formula	symmetry	method	result
ScGa2N3	Cmc21, No. 36	a calculation of effective masses (r²SCAN on HSE06's structure, without spin-orbit coupling)	lowest hole effective mass in any crystal direction 2.20 mₑ; hole effective mass in the heaviest direction 12.29 mₑ; VB1–VB2 splitting at the VBM 0.38 eV; minimum CB to CB+1 separation ΔE_min around the CBM 0.18 eV; minimum splitting between the top two valence bands near the VBM 0.07 eV
TlSr2NbO6	R-3, No. 148	a calculation of effective masses (r²SCAN on HSE06's structure, without spin-orbit coupling)	lowest hole effective mass in any crystal direction 1.23 mₑ; hole effective mass in the heaviest direction 1.31 mₑ; VB1–VB2 splitting at the VBM 0.07 eV; minimum CB to CB+1 separation ΔE_min around the CBM 1.46 eV; minimum splitting between the top two valence bands near the VBM 0.02 eV
GaAlO3	R32, No. 155	a calculation of effective masses (r²SCAN on HSE06's structure, without spin-orbit coupling)	lowest hole effective mass in any crystal direction 2.60 mₑ; hole effective mass in the heaviest direction 2.89 mₑ; VB1–VB2 splitting at the VBM 0.28 eV; minimum CB to CB+1 separation ΔE_min around the CBM 3.50 eV; minimum splitting between the top two valence bands near the VBM 0.04 eV
Hf2NbHS6	P63/mmc, No. 194	r²SCAN+D4	lowest hole effective mass in any crystal direction 0.33 mₑ; VB1–VB2 splitting at the VBM 0.00 eV; avg. intralayer hole eff. mass 0.33 mₑ
KSnSb	P63mc	a calculation of effective masses (r²SCAN on HSE06's structure, without spin-orbit coupling)	lowest hole effective mass in any crystal direction 0.146 mₑ; hole effective mass in the heaviest direction 1.226 mₑ; VB1–VB2 splitting at the VBM 0.77 eV; heaviest directional mass among electrons and holes 1.23 mₑ
GeSi2N4	P21/m, No. 11	a calculation of effective masses (r²SCAN on HSE06's structure, without spin-orbit coupling)	lowest hole effective mass in any crystal direction 1.06 mₑ; hole effective mass in the heaviest direction 2.29 mₑ; VB1–VB2 splitting at the VBM 0.92 eV; smallest r2SCAN-calculated vertical energy difference between the electron band and the next band near the CB edge 0.27 eV; minimum splitting between the top two valence bands near the VBM 0.37 eV
LiCaAs	Pnma, No. 62	a calculation of effective masses (r²SCAN on HSE06's structure, without spin-orbit coupling)	lowest hole effective mass in any crystal direction 0.24 mₑ; hole effective mass in the heaviest direction 0.86 mₑ; VB1–VB2 splitting at the VBM 0.09 eV; minimum CB to CB+1 separation ΔE_min around the CBM 0.00 eV; minimum splitting between the top two valence bands near the VBM 0.02 eV; larger of the average electron and hole effective masses in r2SCAN 0.63 mₑ
In3AsSe2S	R3m	a calculation of effective masses (r²SCAN on HSE06+D3's structure, without spin-orbit coupling)	lowest hole effective mass in any crystal direction 0.49 mₑ; hole effective mass in the heaviest direction 24.97 mₑ; VB1–VB2 splitting at the VBM 0.00 eV; minimum CB to CB+1 separation ΔE_min around the CBM 1.52 eV; minimum splitting between the top two valence bands near the VBM 0.00 eV
cubic antiperovskite Mg3AsN	-	a calculation of effective masses (r²SCAN on HSE06's structure, without spin-orbit coupling)	lowest hole effective mass in any crystal direction 0.60 mₑ; hole effective mass in the heaviest direction 0.60 mₑ; VB1–VB2 splitting at the VBM 0.00 eV; minimum CB to CB+1 separation ΔE_min around the CBM 0.00 eV; minimum splitting between the top two valence bands near the VBM 0.00 eV; larger of the average electron and hole effective masses in r2SCAN 0.60 mₑ
Ba2ScSbO6	Fm-3m	a calculation of effective masses (r²SCAN on HSE06's structure, without spin-orbit coupling)	lowest hole effective mass in any crystal direction 2.00 mₑ; hole effective mass in the heaviest direction 2.00 mₑ; VB1–VB2 splitting at the VBM 0.00 eV; minimum CB to CB+1 separation ΔE_min around the CBM 0.92 eV; minimum splitting between the top two valence bands near the VBM 0.00 eV; absolute CBM offset between spin channels 0.00 eV
chalcopyrite BeSiAs2	-	a calculation of effective masses (r²SCAN on HSE06's structure, without spin-orbit coupling)	lowest hole effective mass in any crystal direction 0.35 mₑ; hole effective mass in the heaviest direction 0.36 mₑ; VB1–VB2 splitting at the VBM 0.01 eV; minimum CB to CB+1 separation ΔE_min around the CBM 0.00 eV; minimum splitting between the top two valence bands near the VBM 0.00 eV; larger of the average electron and hole effective masses in r2SCAN 0.36 mₑ
PbGeO3	R-3, No. 148	r²SCAN	lowest hole effective mass in any crystal direction 0.93 mₑ; hole effective mass in the heaviest direction 1.45 mₑ; VB1–VB2 splitting at the VBM 0.90 eV; minimum CB to CB+1 separation ΔE_min around the CBM 0.76 eV; minimum splitting between the top two valence bands near the VBM 0.73 eV
CdSb2O6	P-31m, No. 162	a calculation of effective masses (r²SCAN on HSE06's structure, without spin-orbit coupling)	lowest hole effective mass in any crystal direction 2.01 mₑ; hole effective mass in the heaviest direction 13.95 mₑ; VB1–VB2 splitting at the VBM 0.32 eV; minimum CB to CB+1 separation ΔE_min around the CBM 4.17 eV; minimum splitting between the top two valence bands near the VBM 0.03 eV
MgGa2SiN4	I-42m, No. 121	a calculation of effective masses (r²SCAN on HSE06's structure, without spin-orbit coupling)	lowest hole effective mass in any crystal direction 0.83 mₑ; hole effective mass in the heaviest direction 1.64 mₑ; VB1–VB2 splitting at the VBM 0.66 eV; minimum CB to CB+1 separation ΔE_min around the CBM 0.55 eV; minimum splitting between the top two valence bands near the VBM 0.48 eV
LiGeBO4	I-4, No. 82	a calculation of effective masses (r²SCAN on HSE06's structure, without spin-orbit coupling)	lowest hole effective mass in any crystal direction 3.99 mₑ; hole effective mass in the heaviest direction 9.95 mₑ; VB1–VB2 splitting at the VBM 0.35 eV; minimum CB to CB+1 separation ΔE_min around the CBM 2.88 eV; minimum splitting between the top two valence bands near the VBM 0.00 eV
HgCdAsBr	I212121, No. 24	r²SCAN	lowest hole effective mass in any crystal direction 0.93 mₑ; hole effective mass in the heaviest direction 2.15 mₑ; density of states effective mass of holes mdh 1.36 mₑ; VB1–VB2 splitting at the VBM 1.03 eV; minimum splitting between the top two valence bands near the VBM 0.64 eV; energy separation between the VBM and the opposite-spin valence band edge 0.00 eV
InGaO3	Pna21, No. 33	a calculation of effective masses (r²SCAN on HSE06's structure, without spin-orbit coupling)	lowest hole effective mass in any crystal direction 11.95 mₑ; hole effective mass in the heaviest direction 29.7 mₑ; VB1–VB2 splitting at the VBM 0.02 eV; minimum CB to CB+1 separation ΔE_min around the CBM 2.40 eV; minimum splitting between the top two valence bands near the VBM 0.00 eV; absolute CBM offset between spin channels 0.00 eV
La2ThO4Te	P4/mmm, No. 123	a calculation of effective masses (r²SCAN on HSE06's structure, without spin-orbit coupling)	lowest hole effective mass in any crystal direction 0.45 mₑ; hole effective mass in the heaviest direction 20.61 mₑ; VB1–VB2 splitting at the VBM 1.52 eV; minimum CB to CB+1 separation ΔE_min around the CBM 0.32 eV; minimum splitting between the top two valence bands near the VBM 0.00 eV; absolute CBM offset between spin channels 0.00 eV
Li3AuSe2	Ibam	a calculation of effective masses (r²SCAN on HSE06's structure, without spin-orbit coupling)	lowest hole effective mass in any crystal direction 0.63 mₑ; hole effective mass in the heaviest direction 0.92 mₑ; VB1–VB2 splitting at the VBM 0.31 eV; minimum CB to CB+1 separation ΔE_min around the CBM 0.38 eV; minimum splitting between the top two valence bands near the VBM 0.25 eV
AlBr3	R-3, No. 148	a calculation of effective masses (r²SCAN on HSE06+D3's structure, without spin-orbit coupling)	lowest hole effective mass in any crystal direction 2.32 mₑ; hole effective mass in the heaviest direction 3.93 mₑ; VB1–VB2 splitting at the VBM 0.06 eV; minimum CB to CB+1 separation ΔE_min around the CBM 0.92 eV; minimum splitting between the top two valence bands near the VBM 0.00 eV; larger of the average electron and hole effective masses in r2SCAN 2.69 mₑ
NaNbO2	P63/mmc, No. 194	a calculation of effective masses (r²SCAN on HSE06's structure, without spin-orbit coupling)	lowest hole effective mass in any crystal direction 0.58 mₑ; hole effective mass in the heaviest direction 1.34 mₑ; VB1–VB2 splitting at the VBM 0.50 eV; minimum CB to CB+1 separation ΔE_min around the CBM 0.09 eV; minimum splitting between the top two valence bands near the VBM 0.26 eV; larger of the average electron and hole effective masses in r2SCAN 1.41 mₑ
Nowotny–Juza LiZnP	-	a calculation of effective masses (r²SCAN on HSE06's structure, without spin-orbit coupling)	lowest hole effective mass in any crystal direction 0.39 mₑ; hole effective mass in the heaviest direction 0.39 mₑ; VB1–VB2 splitting at the VBM 0.00 eV; minimum CB to CB+1 separation ΔE_min around the CBM 1.08 eV; minimum splitting between the top two valence bands near the VBM 0.00 eV; larger of the average electron and hole effective masses in r2SCAN 0.39 mₑ
Zn2BeSe3	Imm2, No. 44	a calculation of effective masses (r²SCAN on HSE06's structure, without spin-orbit coupling)	lowest hole effective mass in any crystal direction 0.24 mₑ; hole effective mass in the heaviest direction 3.41 mₑ; VB1–VB2 splitting at the VBM 0.12 eV; minimum CB to CB+1 separation ΔE_min around the CBM 1.44 eV; minimum splitting between the top two valence bands near the VBM 0.03 eV
SrCdSnO4	P2/m, No. 10	a calculation of effective masses (r²SCAN on HSE06's structure, without spin-orbit coupling)	lowest hole effective mass in any crystal direction 1.96 mₑ; hole effective mass in the heaviest direction 10.48 mₑ; VB1–VB2 splitting at the VBM 0.31 eV; minimum CB to CB+1 separation ΔE_min around the CBM 1.92 eV; minimum splitting between the top two valence bands near the VBM 0.03 eV
Mg3Al2O6	C2/m, No. 12	a calculation of effective masses (r²SCAN on HSE06's structure, without spin-orbit coupling)	lowest hole effective mass in any crystal direction 0.82 mₑ; hole effective mass in the heaviest direction 8.57 mₑ; VB1–VB2 splitting at the VBM 0.66 eV; minimum CB to CB+1 separation ΔE_min around the CBM 3.18 eV; minimum splitting between the top two valence bands near the VBM 0.14 eV
PbNb2O6	P-31m	a calculation of effective masses (r²SCAN on HSE06's structure, without spin-orbit coupling)	lowest hole effective mass in any crystal direction 0.60 mₑ; hole effective mass in the heaviest direction 0.75 mₑ; VB1–VB2 splitting at the VBM 1.64 eV; minimum CB to CB+1 separation ΔE_min around the CBM 0.12 eV; minimum splitting between the top two valence bands near the VBM 1.54 eV
KNbS2	P63/mmc	a calculation of effective masses (r²SCAN on HSE06's structure, without spin-orbit coupling)	lowest hole effective mass in any crystal direction 0.39 mₑ; hole effective mass in the heaviest direction 0.67 mₑ; VB1–VB2 splitting at the VBM 0.78 eV; minimum CB to CB+1 separation ΔE_min around the CBM 0.00 eV; minimum splitting between the top two valence bands near the VBM 0.55 eV; larger of the average electron and hole effective masses in r2SCAN 0.90 mₑ
YCuTe2	P63mc, No. 186	a calculation of effective masses (r²SCAN on HSE06+D3's structure, without spin-orbit coupling)	lowest hole effective mass in any crystal direction 0.28 mₑ; hole effective mass in the heaviest direction 0.71 mₑ; VB1–VB2 splitting at the VBM 0.02 eV; minimum CB to CB+1 separation ΔE_min around the CBM 0.06 eV; minimum splitting between the top two valence bands near the VBM 0.00 eV; larger of the average electron and hole effective masses in r2SCAN 0.55 mₑ
Sr3AsN	P63/mmc, No. 194	a calculation of effective masses (r²SCAN on HSE06's structure, without spin-orbit coupling)	lowest hole effective mass in any crystal direction 0.14 mₑ; hole effective mass in the heaviest direction 0.73 mₑ; VB1–VB2 splitting at the VBM 0.45 eV; minimum CB to CB+1 separation ΔE_min around the CBM 0.53 eV; minimum splitting between the top two valence bands near the VBM 0.37 eV; larger of the average electron and hole effective masses in r2SCAN 0.30 mₑ
MgGeO3 ilmenite	-	a calculation of effective masses (r²SCAN on HSE06's structure, without spin-orbit coupling)	lowest hole effective mass in any crystal direction 2.95 mₑ; hole effective mass in the heaviest direction 4.94 mₑ; VB1–VB2 splitting at the VBM 0.13 eV; minimum CB to CB+1 separation ΔE_min around the CBM 2.94 eV; minimum splitting between the top two valence bands near the VBM 0.01 eV
HfGeO4	I41/a, No. 88	a calculation of effective masses (r²SCAN on HSE06's structure, without spin-orbit coupling)	lowest hole effective mass in any crystal direction 2.27 mₑ; hole effective mass in the heaviest direction 29.31 mₑ; VB1–VB2 splitting at the VBM 0.00 eV; minimum CB to CB+1 separation ΔE_min around the CBM 0.61 eV; minimum splitting between the top two valence bands near the VBM 0.00 eV
InGaTeO6	P312	a calculation of effective masses (r²SCAN on HSE06's structure, without spin-orbit coupling)	lowest hole effective mass in any crystal direction 1.93 mₑ; hole effective mass in the heaviest direction 26.35 mₑ; VB1–VB2 splitting at the VBM 0.34 eV; minimum CB to CB+1 separation ΔE_min around the CBM 4.76 eV; minimum splitting between the top two valence bands near the VBM 0.03 eV